Simulation summary

- Mg2 O2 S3 Zn3 (#1): GGA-PBEsol G_H 31.11 GPa, VRH Young's modulus 83.59 GPa, frequency of the highest optical mode at Γ in the computed cell 515.0 cm^-1, ΔH_mix relative to Mg2Zn3O5 (C2) and Mg2Zn3S5 (C2) 16.13 meV atom⁻¹, polycrystalline Poisson's ratio ν (Hill average) 0.343, aggregate compressional wave velocity V_P 5.865 km/s